DFT results

rev-vdW-DF2 gives MoSeTe (P-3m1, No. 164) (biaxially strained by +2.4% in the (0001) plane) a hole conductivity effective mass (directional harmonic mean) of 0.928 m0, a strain energy of 13.51 meV atom⁻¹ and a mean in-plane stress (negative in compression) of 3.904 GPa. LAK gives CaSrAsI (Pmm2, No. 25) a hole conductivity effective mass (directional harmonic mean) of 0.926 m0. TPSS gives GeSi7C8 (Cm) a hole conductivity effective mass (directional harmonic mean) of 0.700 m0. SCAN predicts that orthorhombic VCrO4 (-1.5% uniaxial deformation along [001]) (remark: doubtful) has a hole conductivity effective mass (directional harmonic mean) of 2.055 m0. LDA+U gives Mo2Nb2O11 (R-3m, No. 166) (remark: doubtful) a hole conductivity effective mass (directional harmonic mean) of 2.122 m0. PBEsol gives Al3In4ScN8 (Pm, No. 6) (in the ScGa4Al3N8 lattice) a hole conductivity effective mass (directional harmonic mean) of 0.739 m0. revPBE gives Pb2InNbO6 (Amm2) a hole conductivity effective mass (directional harmonic mean) of 0.805 m0. r²SCAN gives Pb2TiSnO6 (P4/mmm) a hole conductivity effective mass (directional harmonic mean) of 0.504 m0. GFN1-xTB (tight binding) predicts that an atomically thin sheet of MoW2Se6 has a hole conductivity effective mass (directional harmonic mean) of 0.944 m0. LDA predicts that ZrSi2N4 (Pm) (-1.2% uniaxial strain along [010]) (remark: doubtful) has a hole conductivity effective mass (directional harmonic mean) of 1.443 m0. LDA gives Rb3CsF2Br2 (I4/mmm, No. 139) (remark: doubtful) a hole conductivity effective mass (directional harmonic mean) of 2.671 m0. PBEsol predicts that Al2GaBN4 (Pm, No. 6) has a hole conductivity effective mass (directional harmonic mean) of 0.684 m0. PBEsol gives Zr2GeSiO8 (I-4) (-3.6% uniaxial strain along [001]) (remark: doubtful) a hole conductivity effective mass (directional harmonic mean) of 2.342 m0. PBE predicts that Al2Ga3InN6 (Cm, No. 8) has a hole conductivity effective mass (directional harmonic mean) of 0.565 m0, a Hill-averaged shear modulus G_H of 95.41 GPa, an E_VRH of 240.8 GPa, a ν_VRH of 0.262 and a Vickers hardness H_V from an empirical formula of 14.41 GPa. r²SCAN predicts that Al2GaP3 (P3m1, No. 156) has a hole conductivity effective mass (directional harmonic mean) of 0.306 m0. PBE gives AlIn3O6 (R3, No. 146) (shear strain of +5.4% between the [1-100] and [0001] directions) (remark: doubtful) a hole conductivity effective mass (directional harmonic mean) of 2.504 m0.